Task: estimate the the study of doping limits (r²SCAN+rVV10, against HSE06's band edges) result for TlScS2 (P63/mmc).
Answer: n-type pinning energy below the CBM 0.31 eV, p-type pinning energy relative to the VBM -1.13 eV and larger of the doping-limit offsets E_C − E_lim(n) and E_lim(p) − E_V 0.31 eV

Q: What does the study of doping limits (r²SCAN, against HSE06's band edges) give for Be2Ge2AsP3 (C2)?
A: The n-type pinning energy below the CBM is 0.08 eV and the p-type pinning energy relative to the VBM is -0.24 eV.

Task: estimate the the study of doping limits (r²SCAN, against HSE06's band edges) result for Zn3(AsO4)2 (P21/c).
Answer: n-type pinning energy below the CBM 0.53 eV and p-type pinning energy relative to the VBM 1.45 eV

Task: estimate the the study of doping limits (r²SCAN, against HSE06's band edges) result for RbNaTiO3 (C2/c).
Answer: n-type pinning energy below the CBM 0.12 eV

Q: What does the study of doping limits (r²SCAN+rVV10, against HSE06's band edges) give for LiInS2 (Pna21)?
A: The n-type pinning energy below the CBM is 0.01 eV and the p-type pinning energy relative to the VBM is 0.85 eV.

Q: What does the study of doping limits (r²SCAN+rVV10, against HSE06's band edges) give for AgIn2PSe2 (I-4m2)?
A: The n-type pinning energy below the CBM is -0.115 eV and the p-type pinning energy relative to the VBM is 0.44 eV.

Q: What does the study of doping limits (r²SCAN+rVV10, against HSE06's band edges) give for AuAlTeS (Cc)?
A: The n-type pinning energy below the CBM is 0.83 eV and the p-type pinning energy relative to the VBM is 0.24 eV.

Task: estimate the the study of doping limits (r²SCAN, against HSE06's band edges) result for magnesium telluride (MgTe) (F-43m).
Answer: n-type pinning energy below the CBM -0.12 eV, p-type pinning energy relative to the VBM 0.26 eV and larger of the doping-limit offsets E_C − E_lim(n) and E_lim(p) − E_V 0.26 eV